First-principles data

compound & symmetry & system & experiment & functional & remark & result \\
\hline
tetragonal MgMnFe$_2$N & No. 123 & - & - & GGA-PBEsol & - & electronic DOS in a window of about ±0.2 eV centered on the Fermi energy 0.808 states/eV per atom; spin polarization around the Fermi energy -26.87 %; largest atomic spin magnetic moment 1.433 Bohr magnetons; E$_{MAE}$ (easy axis > 0) -0.022 meV atom⁻¹; volumetric magnetocrystalline anisotropy K$_{mc}$ (positive for easy axis, negative for easy plane) -0.327 MJ/m³; M$_{orb}$ for the most magnetic atomic species 0.033 Bohr magnetons \\
TaTi2C & Cmmm & - & - & GGA-PBEsol & - & electronic DOS in a window of about ±0.2 eV centered on the Fermi energy 0.760 states/eV per atom; mean magnitude of the group velocity on the Fermi surface 2.584 10⁵ m/s \\
monoclinic Au$_3$Ni$_4$In$_2$ & No. 12 & -1% isotropic strain within the (001) plane & - & GGA-PBEsol & - & electronic DOS in a window of about ±0.2 eV centered on the Fermi energy 0.483 states/eV per atom; elastic strain energy 2.309 meV atom⁻¹; direction-averaged in-plane stress σ$_{ip}$ (positive for tension) -2.659 GPa \\
hcp Al & - & uniaxial strain ε = -1.6% along [0001] & - & r2SCAN+D3(BJ) & - & electronic DOS in a window of about ±0.2 eV centered on the Fermi energy 0.384 states/eV per atom; mean magnitude of the group velocity on the Fermi surface 14.85 10⁵ m/s \\
tetragonal VNi$_3$Se$_4$ & No. 111 & - & - & r²SCAN & - & electronic DOS in a window of about ±0.2 eV centered on the Fermi energy 1.023 states/eV per atom \\
CdZn5Ga4 & R-3m & - & - & GGA-PBEsol & - & electronic DOS in a window of about ±0.2 eV centered on the Fermi energy 0.293 states/eV per atom; elastic stiffness c11 69.35 GPa; elastic stiffness c12 76.68 GPa; elastic stiffness c13 55.86 GPa; elastic stiffness c33 153.3 GPa; elastic stiffness c44 39.96 GPa \\
Ta2Si & I4/mcm & - & - & rSCAN & - & electronic DOS in a window of about ±0.2 eV centered on the Fermi energy 0.515 states/eV per atom \\
Sr2CaTl2As4 & C2/m & - & - & TASK & - & electronic DOS in a window of about ±0.2 eV centered on the Fermi energy 0.059 states/eV per atom \\
monoclinic Ir$_3$Ag$_4$Cu & No. 10 & - & - & rSCAN & - & electronic DOS in a window of about ±0.2 eV centered on the Fermi energy 0.975 states/eV per atom \\
trigonal TiSnTaS$_6$ & No. 156 & uniaxial strain ε = -1% along [11-20] & - & optB88-vdW & - & electronic DOS in a window of about ±0.2 eV centered on the Fermi energy 0.305 states/eV per atom; elastic strain energy 0.809 meV atom⁻¹; uniaxial stress σ (positive in tension) -1.376 GPa \\
hematite (Fe$_2$O$_3$) & - & at 10 GPa & Fe2O3 (α, corundum, R-3c) at ambient pressure: ordered moment = 5 μB (for Fe) & vdW-DF-cx & doubtful: the result may owe much to the strain of another method's geometry & electronic DOS in a window of about ±0.2 eV centered on the Fermi energy 0.809 states/eV per atom; spin polarization around the Fermi energy -99.66 %; largest atomic spin magnetic moment 0.944 Bohr magnetons \\
1T-TaS$_2$ & - & - & - & rev-vdW-DF2 & - & electronic DOS in a window of about ±0.2 eV centered on the Fermi energy 0.503 states/eV per atom; mean magnitude of the group velocity on the Fermi surface 5.234 10⁵ m/s; relative energy vs. the P-6m2 polymorph 17.55 meV atom⁻¹ \\
FePdNi & P-6m2 & - & - & r2SCAN+rVV10 & - & electronic DOS in a window of about ±0.2 eV centered on the Fermi energy 0.766 states/eV per atom; mean magnitude of the group velocity on the Fermi surface 3.711 10⁵ m/s; spin polarization around the Fermi energy -67.72 %; largest atomic spin magnetic moment 3.133 Bohr magnetons \\
TaAu3 & P-6m2 & - & - & HSE & - & electronic DOS in a window of about ±0.2 eV centered on the Fermi energy 0.332 states/eV per atom; mean magnitude of the group velocity on the Fermi surface 7.193 10⁵ m/s; isotropic shear modulus μ (Hill approximation) 41.26 GPa; aggregate Young's modulus Y (VRH) 113.8 GPa; elastic stiffness c11 212.9 GPa; elastic stiffness c12 134.8 GPa \\
IrRu6 & R-3m & - & - & GAM & - & electronic DOS in a window of about ±0.2 eV centered on the Fermi energy 1.094 states/eV per atom \\
tetragonal CuFeSb & No. 129 & - & - & r²SCAN & - & electronic DOS in a window of about ±0.2 eV centered on the Fermi energy 0.380 states/eV per atom; spin polarization around the Fermi energy -22.86 %; isotropic shear modulus μ (Hill approximation) 45.33 GPa; aggregate Young's modulus Y (VRH) 119.0 GPa; elastic stiffness c11 151.4 GPa; elastic stiffness c12 99.58 GPa \\